Calculated properties

crystal, symmetry, functional, result
Ga₂GeTe₄, "I-42m, No. 121", r2SCAN+rVV10, interband part of Im ε(ω) at a photon energy of 3 eV 12; interband part of Im ε(ω) at a photon energy of 5 eV 10
Mg₂CuAu₈, "Immm, No. 71", DFT-r2SCAN, interband part of Im ε(ω) at a photon energy of 3 eV 6.9; interband part of Im ε(ω) at a photon energy of 5 eV 4.3
LaCoB, "P4/nmm, No. 129", r2SCAN+rVV10, interband part of Im ε(ω) at a photon energy of 3 eV 9.7; interband part of Im ε(ω) at a photon energy of 5 eV 5.4
Sc₃Pd₂Ga₃, "P-62m, No. 189", DFT-r2SCAN, interband part of Im ε(ω) at a photon energy of 0.5 eV 76; interband part of Im ε(ω) at a photon energy of 0.75 eV 48; interband part of Im ε(ω) at a photon energy of 1 eV 48; interband part of Im ε(ω) at a photon energy of 1.25 eV 31; interband part of Im ε(ω) at a photon energy of 1.5 eV 26; interband part of Im ε(ω) at a photon energy of 2 eV 17
κ-Zr₉Mo₄O₃, -, DFT-r2SCAN, interband part of Im ε(ω) at a photon energy of 3 eV 18; interband part of Im ε(ω) at a photon energy of 5 eV 10
HfCrFe, "Imma, No. 74", DFT-r2SCAN, interband part of Im ε(ω) at a photon energy of 0.5 eV 37; interband part of Im ε(ω) at a photon energy of 0.75 eV 37; interband part of Im ε(ω) at a photon energy of 1 eV 35; interband part of Im ε(ω) at a photon energy of 1.25 eV 33; interband part of Im ε(ω) at a photon energy of 1.5 eV 34; interband part of Im ε(ω) at a photon energy of 2 eV 30
Y3GaN2, P63/mmc, DFT-r2SCAN, interband part of Im ε(ω) at a photon energy of 3 eV 5.3; interband part of Im ε(ω) at a photon energy of 5 eV 6.2
YSc₂Pd₉, "P4/mmm, No. 123", DFT-r2SCAN, interband part of Im ε(ω) at a photon energy of 0.5 eV 6.1; interband part of Im ε(ω) at a photon energy of 0.75 eV 8.5; interband part of Im ε(ω) at a photon energy of 1 eV 12; interband part of Im ε(ω) at a photon energy of 1.25 eV 4.6; interband part of Im ε(ω) at a photon energy of 1.5 eV 8.3; interband part of Im ε(ω) at a photon energy of 2 eV 21
Ac₃SnN, "Pm-3m, No. 221", r2SCAN+rVV10, interband part of Im ε(ω) at a photon energy of 0.5 eV 11; interband part of Im ε(ω) at a photon energy of 0.75 eV 17; interband part of Im ε(ω) at a photon energy of 1 eV 25; interband part of Im ε(ω) at a photon energy of 1.25 eV 14; interband part of Im ε(ω) at a photon energy of 1.5 eV 11; interband part of Im ε(ω) at a photon energy of 2 eV 17
CaCoSi₂, "Cmcm, No. 63", DFT-r2SCAN, interband part of Im ε(ω) at a photon energy of 0.5 eV 33; interband part of Im ε(ω) at a photon energy of 0.75 eV 20; interband part of Im ε(ω) at a photon energy of 1 eV 19; interband part of Im ε(ω) at a photon energy of 1.25 eV 25; interband part of Im ε(ω) at a photon energy of 1.5 eV 20; interband part of Im ε(ω) at a photon energy of 2 eV 11
ordered In₁.₇₅Ga₀.₂₅Bi, "C2/m, No. 12", r2SCAN+rVV10, interband part of Im ε(ω) at a photon energy of 0.5 eV 150; interband part of Im ε(ω) at a photon energy of 0.75 eV 82; interband part of Im ε(ω) at a photon energy of 1 eV 53; interband part of Im ε(ω) at a photon energy of 1.25 eV 38; interband part of Im ε(ω) at a photon energy of 1.5 eV 28; interband part of Im ε(ω) at a photon energy of 2 eV 21
LiLaTl₂, "Fm-3m, No. 225", DFT-r2SCAN, interband part of Im ε(ω) at a photon energy of 3 eV 8.5; interband part of Im ε(ω) at a photon energy of 5 eV 3.0
Zr₂CSe, "R3m, No. 160", DFT-r2SCAN, interband part of Im ε(ω) at a photon energy of 3 eV 10; interband part of Im ε(ω) at a photon energy of 5 eV 9.7
KZr₂Te₆, "Amm2, No. 38", r2SCAN+rVV10, interband part of Im ε(ω) at a photon energy of 3 eV 10; interband part of Im ε(ω) at a photon energy of 5 eV 8.6
Ag4Al7, C2/m, DFT-r2SCAN, interband part of Im ε(ω) at a photon energy of 3 eV 12; interband part of Im ε(ω) at a photon energy of 5 eV 2.5
Cu3AuSn, P213, DFT-r2SCAN, interband part of Im ε(ω) at a photon energy of 0.5 eV 180; interband part of Im ε(ω) at a photon energy of 0.75 eV 103; interband part of Im ε(ω) at a photon energy of 1 eV 59; interband part of Im ε(ω) at a photon energy of 1.25 eV 34; interband part of Im ε(ω) at a photon energy of 1.5 eV 18; interband part of Im ε(ω) at a photon energy of 2 eV 11
ScIn₇, "Fm-3m, No. 225", DFT-r2SCAN, interband part of Im ε(ω) at a photon energy of 3 eV 10; interband part of Im ε(ω) at a photon energy of 5 eV 2.4
MgTiIr₄Zn₂, "P4/mmm, No. 123", DFT-r2SCAN, interband part of Im ε(ω) at a photon energy of 3 eV 18; interband part of Im ε(ω) at a photon energy of 5 eV 7.8
Ti2Ru4Ga3, P-3m1, DFT-r2SCAN, interband part of Im ε(ω) at a photon energy of 3 eV 31; interband part of Im ε(ω) at a photon energy of 5 eV 11
Ni3Pt4Sb, I4/mmm, DFT-r2SCAN, interband part of Im ε(ω) at a photon energy of 3 eV 15; interband part of Im ε(ω) at a photon energy of 5 eV 6.6
CrMnNi2, I4/mmm, DFT-r2SCAN, interband part of Im ε(ω) at a photon energy of 3 eV 22; interband part of Im ε(ω) at a photon energy of 5 eV 6.7
Pt3Sn2, Cmcm, DFT-r2SCAN, interband part of Im ε(ω) at a photon energy of 3 eV 14; interband part of Im ε(ω) at a photon energy of 5 eV 8.1
Sc6MnSn2, P-62m, DFT-r2SCAN, interband part of Im ε(ω) at a photon energy of 0.5 eV 30; interband part of Im ε(ω) at a photon energy of 0.75 eV 32; interband part of Im ε(ω) at a photon energy of 1 eV 31; interband part of Im ε(ω) at a photon energy of 1.25 eV 26; interband part of Im ε(ω) at a photon energy of 1.5 eV 18; interband part of Im ε(ω) at a photon energy of 2 eV 13
LaRuP, "P2₁3, No. 198", DFT-r2SCAN, interband part of Im ε(ω) at a photon energy of 3 eV 12; interband part of Im ε(ω) at a photon energy of 5 eV 7.9